rSCAN gives Nb4SbAsBi2 [Pc, no. 7] (remark: doubtful: it includes the strain energy of another functional's geometry) an energy of formation of -0.08 eV/atom.
LDA predicts that Ga4Al2P3As3 [P-4m2, no. 115] has an energy of formation of -0.43 eV/atom.
LDA gives HfZrTi2Si4 [Pm, no. 6] (remark: doubtful: it includes the strain energy of another functional's geometry) an energy of formation of -0.87 eV/atom.
PBE predicts that Li2NbTaO6 [R3, no. 146] has an energy of formation of -2.65 eV/atom.
PBEsol gives HfSn3Te8 [R-3m, no. 166] (remark: doubtful: it includes the strain energy of another functional's geometry) an energy of formation of -0.22 eV/atom.
PET-OMat-S (machine-learned potential) predicts that Ca2PH [P3m1, no. 156] has an energy of formation of -0.83 eV/atom.
PBE+D3(BJ) gives InGaSe2 [R3m, no. 160] an energy of formation of -0.49 eV/atom.
PBE+SOC gives Ge2SbAlTe5 [P3m1, no. 156] (remark: doubtful: it includes the strain energy of another functional's geometry) an energy of formation of -0.16 eV/atom.
PBE+D3+SOC predicts that InAl3C3 [P-6m2, no. 187] (remark: doubtful: it includes the strain energy of another functional's geometry) has an energy of formation of 0.28 eV/atom.
PBEsol predicts that BaSrSnPbO6 [Pmm2, no. 25] (remark: doubtful: it includes the strain energy of another functional's geometry) has an energy of formation of -2.04 eV/atom.
PET-OMAD-S (machine-learned potential) predicts that Y3Si2I [P-3m1, no. 164] has an energy of formation of -0.91 eV/atom.
SevenNet-0 (machine-learned potential) gives Li3OCl [Pm-3m, no. 221] an energy of formation of -1.83 eV/atom.
PET-MAD-S 1.6 (machine-learned potential) predicts that TlGaAlP3 [Imm2] has an energy of formation of -0.34 eV/atom.
PET-OMat-S (machine-learned potential) predicts that Fe4CoNi5 [P4/mmm, no. 123] has an energy of formation of -0.05 eV/atom.
MACE-MPA-0 (machine-learned potential) predicts that PtAg3 [P2/m, no. 10] has an energy of formation of 0.03 eV/atom.
PBEsol predicts that TiIr2NiSi4 [Pm, no. 6] has an energy of formation of -0.47 eV/atom.